formula & symmetry & system & functional & remark & result \\
\hline
NbInCs$_{4}$Br$_{12}$ & R$\bar{3}$m, no. 166 & uniaxially strained by -0.8% along [11$\bar{2}$0] & HSE06@PBE & - & calculated bandgap energy 2.0 eV \\
InSc$_{2}$YN$_{4}$ & I$\bar{4}$m2, no. 119 & - & GGA-PBE & - & calculated lowest direct bandgap 0.745 eV \\
In$_{2}$PSb & P3m1, no. 156 & - & r²SCAN & - & ρ$_{calc}$ 5.238 g/cm3; average distance from each atom to its closest neighbor 2.635 Å; lattice parameter a 4.391 Å; c lattice constant 7.259 Å; ⟨d⟩ from the In site to its 4 NNs 2.704 Å \\
SiS2-type beryllium dibromide & - & uniaxially strained by +3% along [001] & PBE+D3(BJ) & - & ε(0) 4 \\
MoW$_{3}$Se$_{8}$ & P$\bar{6}$m2, no. 187 & - & GFN1-xTB (tight binding) & doubtful & effective mass of electrons 0.92 m₀ \\
GeGa$_{2}$Te$_{4}$ & R$\bar{3}$m, no. 166 & in the unit cell of GeSc$_{2}$Te$_{4}$ & rev-vdW-DF2 & - & density of states within about 0.2 eV of the Fermi energy 0.637 states/eV per atom \\
InAlO3 & R32 & +2.25% uniaxial strain along [0001] & LDA & doubtful & reciprocal of the direction-averaged inverse hole effective mass 1.588 m₀ \\
NbFeSe$_{4}$ & P$\bar{6}$m2, no. 187 & - & LDA & - & density of states within about 0.2 eV of the Fermi energy 0.720 states/eV per atom; spin polarization ratio near the Fermi energy -14.98 %; largest local magnetic moment (spin contribution) 1.524 Bohr magnetons \\
YGaN2 & I41/amd & - & GGA-PBEsol & - & ρ$_{calc}$ 6.322 g/cm3; average distance from each atom to its closest neighbor 2.042 Å; lattice parameter a 4.805 Å; c lattice constant 8.494 Å; ⟨d⟩ from the Ga site to its 2 NNs 1.961 Å \\
scandium orthoaluminate (ScAlO$_{3}$) & Cm, no. 8 & - & GGA-PBE & - & reciprocal of the direction-averaged inverse hole effective mass 3.238 m₀ \\
ZnSrF$_{4}$ & Cmc2$_{1}$, no. 36 & in the unit cell of BaZnF$_{4}$ & r²SCAN+rVV10 & doubtful & reciprocal of the direction-averaged inverse hole effective mass 2.442 m₀ \\
indium(II) telluride (InTe) & Fm$\bar{3}$m, no. 225 & under 2 GPa pressure & LDA & - & density of states within about 0.2 eV of the Fermi energy 0.418 states/eV per atom; average Fermi velocity 11.03 10⁵ m/s \\
Li$_{3}$CsS$_{2}$ & P$\bar{3}$m1, no. 164 & ε$_{biax}$ = -1% in the (0001) plane & GGA-PBE & - & atomic volume 33 Å³ per atom \\
HfLi$_{2}$N$_{2}$ & P$\bar{3}$m1, no. 164 & - & GW (G0W0@PBE) & - & calculated lowest direct bandgap 3.612 eV \\
WTiO4 & Cmmm & +3% biaxial strain in the (010) plane & r²SCAN & - & atomic volume 11 Å³ per atom \\
AlB$_{3}$N$_{4}$ & P$\bar{6}$m2, no. 187 & - & LDA & - & effective mass of electrons 0.65 m₀ \\
CdZn2O3 & Cm & -1% uniaxial strain along [010] & PET-OMat-S (machine-learned potential) & - & ΔE vs. the undeformed cell 0.429 meV atom⁻¹; uniaxial stress (tension positive) -0.986 GPa \\
CuLi$_{4}$AsF$_{3}$ & P6/mmm, no. 191 & under 1.5 GPa pressure & revPBE & - & density of states within about 0.2 eV of the Fermi energy 0.449 states/eV per atom \\
Ag2Cd & Immm & +2.4% biaxial strain in the (001) plane & GGA-PBE & - & atomic volume 19 Å³ per atom \\
Cd$_{4}$YPO$_{4}$ & P4/mmm, no. 123 & - & WC & - & total DOS at the Fermi energy 0.016 states/eV per atom \\
InNbO4 & Cmmm & +3.6% biaxial strain in the (010) plane, other dimensions held & GGA-PBEsol & - & ΔE vs. the undeformed cell 52.00 meV atom⁻¹; mean in-plane stress σ$_{∥}$ (positive = tensile) 17.50 GPa \\
CsCl-type RhTi & - & - & GGA-PBE & - & density of states within about 0.2 eV of the Fermi energy 1.437 states/eV per atom; average Fermi velocity 3.383 10⁵ m/s \\
Pb$_{4}$InTe$_{5}$ & I4/mmm, no. 139 & uniaxially strained by -2% along [100] & MACE-MPA-0 (machine-learned potential) & - & ΔE vs. the undeformed cell 1.715 meV atom⁻¹; uniaxial stress (tension positive) -0.791 GPa \\
VBiTe$_{4}$ & C2/m, no. 12 & - & r²SCAN & - & density of states within about 0.2 eV of the Fermi energy 0.734 states/eV per atom; spin polarization ratio near the Fermi energy 32.26 %; largest local magnetic moment (spin contribution) 1.784 Bohr magnetons \\